HSE06 on r²SCAN geometries run on extra rhodium atom in amorphous hydrogenated silicon carbide (a-SiC:H) with H content of 42%, Fermi level at mid-gap (remark: not checked against measurements; the glass is a bond-switching model; no lower charge was tried) finished: preferred charge state = -1 e
r2SCAN run on an extra Ga atom in hydrogenated amorphous carbon (a-C:H) with 36% H, Fermi level at mid-gap (remark: not checked against measurements; the glass is a bond-switching model; no lower charge was tried; charge or spin leaves the guest in some cells) finished: preferred charge state = 0.00 e
HSE06 on r²SCAN geometries run on CdTe [F4̄3m, cubic], Cl_i at the Cd-terminated core of the 30° Shockley partial, Burgers vector 1/6⟨112⟩, line along ⟨110⟩, glide plane (111), core structure: glide set, unreconstructed, one defect per 18.5 Å of line (remark: not checked against measurements) finished: most stable charge state at the dislocation core with the Fermi level at mid-gap = -1 e, most stable charge state in the bulk with the Fermi level at mid-gap = -1 e, (+1/-1) transition level above the bulk valence band maximum for the defect in bulk material = 0.71 eV
PBEsol on r²SCAN geometries run on Cu interstitial in a-Y₂O₃, Fermi level at mid-gap (remark: not checked against measurements; a learned potential made the glass) finished: preferred charge state = 1 e
r2SCAN run on an extra Ca atom in amorphous sp²-bonded BN, Fermi level at mid-gap (remark: not checked against measurements; the glass is a bond-switching model; no lower charge was tried; the guest binds to a flaw of the glass in some cells) finished: preferred charge state = 0.00 e
r²SCAN+rVV10 on r²SCAN geometries run on one additional Zn atom in normal-density a-SiO₂ (bond-switching model), Fermi level at mid-gap (remark: not checked against measurements; the glass is a bond-switching model; no lower charge was tried) finished: preferred charge state = 0.00 e
DD-PBE0 on r²SCAN geometries run on single Ga interstitial in amorphous sp² BN, Fermi level at mid-gap (remark: not checked against measurements; the glass is a bond-switching model) finished: preferred charge state = 1 e
r²SCAN+rVV10 on r²SCAN geometries run on an extra Ge atom in amorphous InGaZnO4, Fermi level at mid-gap (remark: not checked against measurements; a learned potential made the glass; the cell was lower at charge +3, which isn't counted) finished: preferred charge state = 4 e
r2SCAN run on extra Ru atom in methyl-doped organosilicate glass (SiCOH) at one CH3 to three Si, Fermi level at mid-gap (remark: not checked against measurements; the glass is a bond-switching model) finished: preferred charge state = 0.00 e
DD-PBE0 on r²SCAN geometries run on Cu dissolved interstitially in a-SiCN:H with 39% H, Fermi level at mid-gap (remark: not checked against measurements; the glass is a bond-switching model; no lower charge was tried) finished: preferred charge state = 1 e
HSE06 on r²SCAN geometries run on SiC [P63mc], Ti on Si's site at the C core of the basal 90° Shockley partial, 4H polytype, Burgers vector 1/3⟨1-100⟩, line along ⟨11-20⟩, glide plane (0001), core structure: glide set, with the single-period reconstruction, one defect per 12.3 Å of line (remark: not checked against measurements) finished: most stable charge state at the dislocation core with the Fermi level at mid-gap = 0.00 e, most stable charge state in the bulk with the Fermi level at mid-gap = 0.00 e, core-site defect level (0/-1) above bulk E_v = 2.36 eV, core-site defect level (-1/-2) above bulk E_v = 2.47 eV, (0/-1) transition level above the bulk valence band maximum for the defect in bulk material = 3.00 eV
HSE06 on r²SCAN geometries run on Li interstitial in a-Zn₂SiO₄, Fermi level at mid-gap (remark: not checked against measurements; a learned potential made the glass) finished: preferred charge state = 1 e
PBEsol on r²SCAN geometries run on an extra Al atom in amorphous TeO2, Fermi level at mid-gap (remark: not checked against measurements; a learned potential made the glass) finished: preferred charge state = 3 e
HSE06 on r²SCAN geometries run on Al interstitial in a-HfSiO₄, Fermi level at mid-gap (remark: not checked against measurements; a learned potential made the glass) finished: preferred charge state = 3 e
HSE06 on r²SCAN geometries run on GaN [P6₃mc, hexagonal], Al substituting for Ga at an undissociated basal screw dislocation, Burgers vector 1/3⟨11-20⟩, line along ⟨11-20⟩, core structure: shuffle set, in the middle of a six-membered ring, one defect per 12.7 Å of line (remark: not checked against measurements) finished: most stable charge state at the dislocation core with the Fermi level at mid-gap = 0.00 e, most stable charge state in the bulk with the Fermi level at mid-gap = 0.00 e
DD-PBE0 on r²SCAN geometries run on Ge interstitial in a-Si₃N₄, Fermi level at mid-gap (remark: not checked against measurements; a learned potential made the glass; no lower charge was tried; the guest binds to a flaw of the glass in some cells) finished: preferred charge state = 0.00 e